Simulation summary

* CsCl-type nickel monoaluminide, [110] axis strained uniaxially by +2%: EAM (force field) lowest optical phonon at the zone centre (negative if imaginary) 312.6 cm⁻¹
* NbNiCuIn [F$\bar{4}$3m, no. 216], constrained to the HfNiCuIn lattice: DFT-PBEsol lowest optical phonon at the zone centre (negative if imaginary) 119.3 cm⁻¹
* Y$_{2}$SnS$_{4}$ [C2/m, no. 12]: DFT-r2SCAN lowest optical phonon at the zone centre (negative if imaginary) 24.35 cm⁻¹
* MgPd$_{5}$ [Cmmm, no. 65]: DFT-r2SCAN lowest optical phonon at the zone centre (negative if imaginary) 115.8 cm⁻¹
* HfSSe [P3m1, no. 156]: rVV10 lowest optical phonon at the zone centre (negative if imaginary) 10.18 cm⁻¹
* ScAlGa [Cmcm, no. 63]: PET-OMat-S (machine-learned potential) lowest optical phonon at the zone centre (negative if imaginary) 83.80 cm⁻¹
* Rh2PtCuAl4 [C222]: DFT-HSE06 lowest optical phonon at the zone centre (negative if imaginary) 86.96 cm⁻¹
* Ti$_{2}$CdN [Cmcm, no. 63]: PET-OMat-S (machine-learned potential) lowest optical phonon at the zone centre (negative if imaginary) 44.03 cm⁻¹